DFT results

Formula & Method & Remark & 0 K thermochemical threshold energy [eV] \\
\hline
dissociative attachment process e + TiF(OH)3 → F⁻ + Ti(OH)3 in the gas phase & PBE0-D3(BJ)//ωB97X-D3(BJ) & not checked against measurements & 2.46 \\